crystal	case	method	remark	result
amorphous HfSiO4	reaction Hf-O + H2S → Hf-SH + H-O of one molecule with one Hf-O bond, at one 2 Å bond picked for a low transition state, with the attacked Hf bonded to 6 O, and the leaving O to 1 Si and 1 Hf at an angle of 164° to the bond, at the transition state	r2SCAN+rVV10	a learned potential made the glass; other bonds change too; the attacked bond doesn't fully break; a higher saddle may lie on the way	net atomic charge on the attacked Hf (Bader) 2.65 e; AIM charge on the departing oxygen atom -1.46 e; Bader effective charge of the S atom originating from the molecule -0.51 e; Bader charge q(H) of the transferred atom 0.39 e
Hf2Si2O5N2 in non-crystalline form	reaction Hf-O + NH3 → Hf-NH2 + H-O of one molecule with one Hf-O bond, at one 2.03 Å bond picked as typical, with the attacked Hf bonded to 5 O and 1 N, and the leaving O to 1 Si and 2 Hf at angles of 84° and 131° to the bond, with the molecule beside it, before it reacts	r2SCAN+rVV10	a learned potential made the glass; other bonds change too	net atomic charge on the attacked Hf (Bader) 2.62 e; AIM charge on the departing oxygen atom -1.50 e; Bader effective charge of the N atom originating from the molecule -1.25 e; Bader charge q(H) of the transferred atom 0.46 e
HfAl2O5 in non-crystalline form	reaction Hf-O + HCl → Hf-Cl + H-O of one molecule with one Hf-O bond, at one 2.3 Å bond picked for a low transition state, with the attacked Hf bonded to 7 O, and the leaving O to 2 Al and 1 Hf at angles of 99° and 128° to the bond, before the molecule comes	r2SCAN+rVV10	a learned potential made the glass	net atomic charge on the attacked Hf (Bader) 2.69 e; AIM charge on the departing oxygen atom -1.59 e